DFT results

crystal, symmetry, system, functional, remark, result
amorphous InGaZnO₄ surface with OH at an areal density of 6.9 nm⁻², -, surface O atom (bonded to H and Ga; accepting an H bond from O; 0.4 Å below the surface's top heavy atom), r2SCAN on r2SCAN+rVV10 geometries, "one small patch, and a learned potential made the glass; the surface is metastable, as it has a lower form", "ground-state Bader charge of O -1.27 e; Bader atomic charge q(O) in the core-hole final state, hole charge counted -0.83 e"
amorphous SiO2 with 4.1 OH per nm², -, "(cyclopentadienyl)indium adsorbed on a full inhibitor layer of (dimethylamino)trimethylsilane (bound by SiMe3(NMe2) + H* → SiC3H9* + C2H7N; 2.8 per nm²), 1.45 nm² cell", HSE06-D3(BJ)//r2SCAN+rVV10, not checked against measurements; one patch of a glass that a learned potential made; the slab has a lower form, "molecular E_ads, negative for exothermic adsorption -0.48 eV"
cyclo[C(CH(CH3)2)CH2CH2CH(CH3)CH2CH2] adsorbed on Ru(10-15), -, -, r2SCAN+rVV10//rev-vdW-DF2, the same calculation in rev-vdW-DF2 missed its lab check, energy of formation from CH₄(g) and H₂(g) 5.94 eV
surface reaction MoO₂(C₂H₄)I_ads → MoO₂I_ads + C₂H₄_ads over Mo(110), -, -, harmonic transition-state theory on RPBE//rev-vdW-DF2, -, log10(kf/s⁻¹) at 200 °C 6.7; log10(kf/s⁻¹) at 300 °C 7.8; log10(kf/s⁻¹) at 400 °C 8.6
clean m-HfO₂(1̄11) surface with an adsorbed Ru_5 cluster, -, no chemical reaction with the support, r2SCAN+rVV10, this method missed its lab check, energy of the heaped or upright form less the flat-lying form -1.23 eV
gaseous BH2Br⁻, -, "doublet, anion of: bromoborane", ωB97X-D3(BJ), -, "harmonic vibrational wavenumber (mode 1 of 6, in increasing order) 464 cm^-1; harmonic vibrational wavenumber (mode 2 of 6, in increasing order) 639 cm^-1; harmonic vibrational wavenumber (mode 3 of 6, in increasing order) 784 cm^-1; harmonic vibrational wavenumber (mode 4 of 6, in increasing order) 1106 cm^-1; harmonic vibrational wavenumber (mode 5 of 6, in increasing order) 2480 cm^-1; harmonic vibrational wavenumber (mode 6 of 6, in increasing order) 2582 cm^-1"
diamond cubic Si, "Fd3̄m, No. 227", "pair made of indium on a lattice site and an interstitial carbon atom, lowest-energy configuration for each charge state", r2SCAN meta-GGA, -, "minimum principal component of the elastic dipole tensor for q = 0 (positive = expansive) -0.1 eV; P2 (q = 0), elastic dipole tensor eigenvalue with P1 ≤ P2 ≤ P3 (positive for expansion) 13.1 eV; P1 in the 0 charge state (elastic dipole principal values ordered P1 ≥ P2 ≥ P3, positive for dilatation of the crystal) 21.8 eV"
Pb2ZrTiO6, R3m, "Cr on Zr's site, in the growth that favours it most, with chemical potentials relative to the elements of -3.9 eV for Cr and -8.27 eV for Zr", r2SCAN with HSE06 band edges, not checked against measurements, "E_f(q = +2, EF = E_VBM) -2.01 eV; E_f(q = +1, EF = E_VBM) -0.83 eV; E_f(q = 0, EF = E_VBM) 0.41 eV; E_f(q = -1, EF = E_VBM) 1.76 eV"
Mo-O bond breaking by H₂PO₄⁻(aq) in MoO₃ modeled as a MoO₂(OH)-OMoO₂OH cluster, -, "pathway with the entering group first bound to the metal, at 1 M etchant with 3 more explicit waters", ωB97M-V/SMD//B3LYP-D4, "this method missed its lab check; the vibrations don't confirm a saddle; includes the metal's uptake of water; the metal may hold too few waters; forms with a further bridge, which can be much lower, were left out", electronic energy of the molybdenum–oxygen bond cleavage transition state (TS2) referenced to the infinitely separated reactants -64.3 kJ/mol
decomposition of chemisorbed or physisorbed CH₃OH to surface-bound CH₃O and H on N/Ti-terminated TiN(100), -, -, r2SCAN+rVV10//rev-vdW-DF2, not checked against measurements, energy of reaction with all species adsorbed separately -0.46 eV
a-Si₃N₄ with 4.3 NH₂/nm² and 4.3 NH/nm², -, "inhibitor layer of isopropanol (bound by iPrOH → C3H7O* + H*, opening a bond of the surface), A = 1.16 nm², θ = 0.9 molecules nm⁻²", r2SCAN+rVV10, one patch of a glass that a learned potential made; sensitive to the site; the slab has a lower form; this layer may not form, vdW surface coverage fraction 0.23; diameter of the largest gap in the layer 8.8 angstrom; average adsorbate height above the surface (to the top atom of each molecule) 4.1 angstrom
monoclinic Ga₂O₃, -, "carbon dopant on an oxygen site, 3-fold O site with 2 tetrahedral Ga neighbors, q = +4, C relaxes off-site into a C_i–V_O-like configuration, without free-carrier scattering, defect density 1e20 cm^-3", HSE06 (partly with r2SCAN force constants) + T-matrix and Boltzmann transport, "the same calculation in r2SCAN missed its lab check on dopants that give free carriers; the defect's scattering is probably a little low; rough, as an atom is too loosely held to be harmonic", average defect scattering rate of 1.5 THz phonons from the force-constant difference alone 77 ns⁻¹; average defect scattering rate of 2 THz phonons from the force-constant difference alone 120 ns⁻¹; average defect scattering rate of 3 THz phonons from the force-constant difference alone 260 ns⁻¹; average defect scattering rate of 4 THz phonons from the force-constant difference alone 260 ns⁻¹; average defect scattering rate of 6 THz phonons from the force-constant difference alone 220 ns⁻¹
cyclo[CH(SiCl₂)CHCHCHCH] on Si-terminated tetragonal MoSi₂(112), -, -, RPBE//rev-vdW-DF2, the same calculation in rev-vdW-DF2 missed its lab check; the surface itself rearranges, "E_form using HCl, SiH₄, CH₄ and H₂ gases as references 4.62 eV"
single Pt atom on free-standing 1L 1H-MoS₂ with one S vacancy in the upper face at ε = +2% (biaxial tension), -, -, RPBE on r2SCAN+rVV10 geometries, the same calculation in r2SCAN+rVV10 missed its lab check, "binding energy at the most stable site, relative to the free atom (positive = bound) 4.77 eV; saddle-point energy for permeation relative to the free atom -0.11 eV; energy of the lowest-energy site referenced to the adatom on the pristine sheet -2.48 eV; transition-state energy for passing through the sheet, relative to an adatom on the pristine sheet 2.18 eV"